DFT results

Task: estimate the r²SCAN, with a whole hole result for orthorhombic CaHfO3 (space group Pnma) (element: O, hole: whole).
Answer: first-inflection energy of the oxygen K absorption edge with a full 1s core hole 532.4 eV, photon energy of the first O K-edge NEXAFS peak (FCH) 532.9 eV, absorption cross-section at the first O K-edge peak with a full core hole 1.213 Mb and O K-edge XAS energy at maximum intensity, E_max (FCH) 532.9 eV

Q: What does r²SCAN, with a whole hole give for zircon-type cerium(IV) silicate (element: O, hole: whole)?
A: The first-inflection energy of the oxygen K absorption edge with a full 1s core hole is 529.4 eV, the photon energy of the first O K-edge NEXAFS peak (FCH) is 529.8 eV, the absorption cross-section at the first O K-edge peak with a full core hole is 0.323 Mb and the O K-edge XAS energy at maximum intensity, E_max (FCH) is 535.7 eV.